DFT results

[r2SCAN, with independent particles] Sc4CoAl (F-43m): Im(ñ) of the film at 365 nm = 2.64, film RI at 365 nm = 1.85